Simulation summary

r²SCAN gives Ca<sub>23</sub>Ge<sub>4</sub>O<sub>32</sub>Te (Amm2) a formation energy of -2.83 eV per atom.